Calculations on a (001) slab of Nb2Ti3 (space group I4/mmm, No. 139) (film 14.5 angstroms in thickness) with HSE06 yield a workfunction of 3.4 eV.
With LDA, we obtain for a (110) slab of Ga5Sc4Ca (space group P4/mmm, No. 123) (film 9.5 angstroms in thickness) a workfunction of 3.4 eV.
Calculations on a (100) slab of ZnPtIrZr (space group I-4m2, No. 119) (film 6.1 angstroms in thickness) with BLYP yield a workfunction of 3.4 eV.
Calculations on a (100) slab of IrTi2Si2 (space group P4/mbm, No. 127) (film 9.1 angstroms in thickness) with HISS yield a workfunction of 4.4 eV.
With r²SCAN, we obtain for a (001) slab of NbHf4N4 (space group I4/m, No. 87) (film 6.8 angstroms in thickness) a workfunction of 3.0 eV.
With MVS, we obtain for the (111) surface of Mg2Sc6O (space group Fm-3m) (20.8 Å film) a workfunction of 4.1 eV.
Calculations on a (110) slab of Ga2Ag3Sr (space group C2/m, No. 12) (film 8.2 angstroms in thickness) with r2SCAN+SOC yield a workfunction of 3.3 eV.
With BEEF-vdW, we obtain for a (11-20) slab of MoTaN (space group R3m, No. 160) (film 7.4 angstroms in thickness) a workfunction of 4.1 eV.